When Ge₄SiC₃ (P3m1) is calculated with r²SCAN, the density of states within about 0.2 eV of the Fermi energy is 0.177 states/eV per atom.
We ran r²SCAN on TiWAl₂ (I4/mmm) and found that its density of states within about 0.2 eV of the Fermi energy is 0.486 states/eV per atom and its Fermi-surface average of vF is 4.557 10⁵ m/s.